Computed values

Ti2Ta (Cmcm) (on the lattice of Ti2V) was studied in DFT-HSE06, where its computed electronic band gap equals 0.00 eV.

Within DFT-r2SCAN, GaHfSc2C (P4/mmm) is found to have a computed electronic band gap of 0.00 eV.

Within TASK, Cs3FBr2 (P-3m1) is found to have a computed electronic band gap of 7.49 eV.

Within vdW-DF3-opt1, NbPbNO2 (I4cm) is found to have a computed electronic band gap of 0.69 eV.